[RPBE] C diffusion along the coincidence interface of Rh(111) with bcc Ta(110), 6:5 lattice match, 19.5° rotation, strains of -0.4% and -2.4% in Ta (remark: the same calculation in r2SCAN missed its lab check; an idealized interface; metastable, as the host can rebuild around the defect; the defect probably lies lower away from the interface): activation energy including any defect formation (along [-101]) = 0.85 eV, activation energy including any defect formation (along [1-21]) = 0.85 eV, activation energy in the easiest direction minus the bulk's = -0.69 eV, activation energy in the easiest direction minus the bulk's, plus the segregation energy = -1.56 eV